According to r²SCAN on HSE06 geometries, C on Si's site in α-quartz SiO2 [P3221] (charge +1, spin 1/2, about C1 symmetry, nucleus: O with 2 Si at 1.60 to 1.62 Å, 2.58 Å from the atom with the most spin) (remark: in a test radical the isotropic part was over 25% off the all-electron value) has an isotropic ¹⁷O hyperfine coupling a of -5.08 MHz and an axial ¹⁷O hyperfine coupling b (A∥ = a + 2b) of -12.0 MHz.
According to DD-PBE0 on HSE06 geometries, interstitial Fe in monoclinic HfO2 [P21/c] (charge +1, spin 3/2, about Ci symmetry, nucleus: O with 4 Hf at 2.17 to 2.27 Å, 2.61 Å from the atom with the most spin, mean of 2 alike) has an isotropic ¹⁷O hyperfine coupling a of -5.86 MHz, an axial ¹⁷O hyperfine coupling b (A∥ = a + 2b) of -1.52 MHz, a quadrupole coupling eQVzz/h of ¹⁷O of 1.11 MHz and a net spin on the atom (in its Voronoi cell) of 0.019 electrons.